clean Si(001)-2×1, with its top layer of Ge, reaction Bi (adatom) + Ge (top layer) → Bi (top layer) + Ge (adatom) (incorporation of an adatom), lateral cell size 2.36 nm² by r2SCAN+rVV10 => mean length of the Bi atom's bonds to the host (as an adatom) 2.74 Å, mean length of the Bi atom's bonds to the host (in the top layer) 2.72 Å
clean silicon (001) surface with a 2×1 reconstruction, neutral Bi atom on Si's site, lateral cell area of 2.36 nm² by r2SCAN+rVV10 => average bismuth–host bond length in the first atomic layer of the surface 2.72 angstrom, average bond length between Bi in the second atomic layer and its host neighbors 2.68 angstrom, mean length of the Bi atom's bonds to the host (in the third atomic layer (between the dimer rows)) 2.66 Å, mean length of the Bi atom's bonds to the host (in the third atomic layer (under a dimer row)) 2.84 Å, mean length of the Bi atom's bonds to the host (in the fourth atomic layer (between the dimer rows)) 2.65 Å, mean length of the Bi atom's bonds to the host (in the fourth atomic layer (under a dimer row)) 2.65 Å